Computed values

1. KGdW2O8 (C2/c): r2SCAN and HSE06 total (electronic + ionic) dielectric constant 12.7
2. ZrSeS (P3m1), at 300 K: r2SCAN+rVV10 a-axis lattice thermal conductivity 13 W/(m K), lattice contribution to the b-axis thermal conductivity 13 W/(m K), c-axis phonon thermal conductivity kph 3.1 W/(m K)